crystal; system; method; remark; result
pristine β-Si₃N₄(0001); "band of the rock of CH3 bonded to N (mixed with the N-C stretch of CH2 bonded to C and N; N-C stretch of CH3 bonded to N; the 2nd highest in wavenumber of 3 such; 6 modes per cell) at the reacting site after the step Hf(NEtMe)4 → Hf(NEtMe)3* + NEtMe*, 1.5 nm² per periodic cell"; DFT (PBEsol); "such values missed their lab check in r2SCAN+rVV10; the product may have lower forms"; intensity-weighted band centre (harmonic) 1121 cm-1
a-GaZnO (Ga:Zn = 1:5); "Zn atom (bonded to 4 O; 3.74 Å from the defect) at an O vacancy (charge +2; the missing O was bonded to 2 Ga and 1 Zn; nearest metals Zn at 2.3 Å, Ga at 2.9 Å, Ga at 2.9 Å, Zn at 3.0 Å and Zn at 3.2 Å)"; DFT (r2SCAN); "not checked against measurements; a learned potential made the glass; includes a lasting rearrangement of the glass; without the cell's charged background, about 0.2 eV higher per unit of positive charge; with the core hole its sign may differ"; "initial-state contribution to the Zn 1s binding energy shift from the average over Zn atoms in the defect-free film 0.56 eV; initial-state Zn 1s core-level shift (CLS) from the same atom's binding energy in the pristine structure 0.32 eV"
exchange reaction NbF₅(g) + SiCl(CH₃)₃(g) → NbClF₄(g) + SiF(CH₃)₃(g); -; CCSD(T)//ωB97X-D3(BJ); not checked against measurements; ΔH of reaction at 298 K -14.9 kJ/mol
CuO(cod)* → CuO* + cod* over the Cu(111) slab; cod: 1,5-cyclooctadiene; RPBE//rev-vdW-DF2; this method puts whole depositions too far uphill; reaction energy for separately adsorbed reactants and products 1.11 eV
pristine monoclinic HfO₂(1̄11); "surface O atom (bonded to 3 Hf, and to Ga of the adsorbate; 0.3 Å below the adsorbate-free surface's top heavy atom) beside the adsorbed product of the step GaEt3 → GaEt2* + Et*, surface concentration Γ = 0.76 nm⁻²"; PBEsol ΔSCF on r2SCAN+rVV10 geometries; "its lab check passed, but had no case like this; the product may have lower forms"; "BE(O 1s) relative to E_vac of the surface prior to adsorption (single-line experimental calibration) 535.63 eV; O 1s chemical shift referenced to the substrate's own O 1s line -0.02 eV"
scandium and vanadium co-doped o-Hf₀.₅Zr₀.₅O₂ (Pbcn), dopant contents 9.38% Sc and 9.38% V of cation sites; stress-free, Hf₁₃Zr₁₃Sc₃V₃O₆₄ SQS supercell, one configuration; DFT (PBEsol); not checked against measurements; calculated band gap (counting any defect levels) 2.22 eV
Ge-Si bond oxidation by H₂O₂ + NH₃ in water (SiGe, cluster model Ge(SiH₃)₃-SiH₃); stepwise oxidation, alternative to the lowest path found, 3 added explicit waters, 1 M preassembled etchant; r2SCAN-D4/SMD//B3LYP-D4; "this method missed its lab check; ωB97M-V's barriers for Ge and SiGe are far above those from measured etch rates"; Gibbs free energy barrier at 25 °C (largest rise from the reactants or any preceding minimum) 57.4 kJ/mol
a-InGaO (In:Ga = 1:5); "O atom (bonded to 3 Ga; 3.17 Å from the defect) at interstitial H (charge -1; as a hydroxyl; nearest metals Ga at 2.4 Å, In at 2.6 Å, Ga at 2.7 Å, Ga at 2.9 Å and Ga at 2.9 Å)"; DFT (r2SCAN); "not checked against measurements; a learned potential made the glass; metals trap two of the electrons, and in HSE06 such forms are almost never as stable as charge +1; without the cell's charged background, about 0.2 eV higher per unit of positive charge; with the core hole its sign may differ"; "initial-state contribution to the O 1s binding energy shift from the average over O atoms in the defect-free film 0.26 eV; initial-state O 1s core-level shift (CLS) from the same atom's binding energy in the pristine structure -0.15 eV"
oxygen vacancy with incorporated chlorine near the interface between amorphous La₂O₃ and the amorphous SiO₂ beneath it; 0.5 Å into the a-La₂O₃ from interface 1; hybrid DFT (HSE06); "one site in one model; includes a wider rearrangement of the stack; its depth differs with its charge; not checked against measurements"; "energy gain on capture of a free Cl atom (positive if bound) without change of the charge state 0 2.65 eV; Eb(Cl) at EF = EC of a-La₂O₃ (vs. free Cl atom, Eb > 0 means bound) 4.50 eV"
an O vacancy near the interface of HfO2/SiO2 on Si(110); 1.2 Å into the amorphous SiO2 from interface 1, the upper (110) face of Si against SiO2, at a site bonded to 2 Si; hybrid DFT (HSE06); "one site in one model; one charge is only metastable; the defect moves or rebonds away from this site; not converged with the cell's size; this method missed its lab check"; "thermodynamic transition level ε(+1/0) relative to the Si valence band maximum -1.06 eV; trap level depth Ec − Et for the +1/0 transition, relative to Ec of silicon 2.18 eV; +1/0 CTL referenced to the VBM of amorphous SiO₂ 2.52 eV; CTL (+1/0) depth below the a-SiO₂ CBM 4.95 eV; +1/0 CTL referenced to the VBM of amorphous HfO₂ 1.79 eV; CTL (+1/0) depth below the a-HfO₂ CBM 3.76 eV"
Si(100)-(2×1), with one Br on each dimer atom; one impact of a neutral 25 eV Xe atom, incident along the normal, on a line that passes 0.93 Å from Br 2.1 Å above the top and 0.70 Å from Si at the top, slab at 0 K, depths below the host's highest atom, negative above it; r2SCAN molecular dynamics; one trajectory, not a mean; "projectile depth in the 1.3 fs snapshot -6.22 Å; projectile depth in the 11.6 fs snapshot -5.60 Å; projectile depth in the 22.3 fs snapshot -4.95 Å; projectile depth in the 33.3 fs snapshot -4.30 Å; projectile depth in the 45.7 fs snapshot -3.67 Å; projectile depth in the 48.7 fs snapshot -3.55 Å"
amorphous In-Zn oxide (In:Zn = 1:3); "Zn atom (neighbours O at 1.94, 2.00 and 2.04 Å; H at 1.58 Å; nearest metal Zn at 2.95 Å; 1.58 Å from the defect) at interstitial H (charge -1; as H on metal; nearest metals Zn at 1.6 Å, In at 1.9 Å, Zn at 2.4 Å, Zn at 3.1 Å and Zn at 3.4 Å)"; HSE06 on r2SCAN geometries; "such values missed their lab check; a learned potential made the glass; usually not the lowest form at this charge; the sign means little, as η is near 1"; "electric quadrupole interaction constant C_Q(⁶⁷Zn) 16.1 MHz; asymmetry parameter η of the electric field gradient tensor 0.92"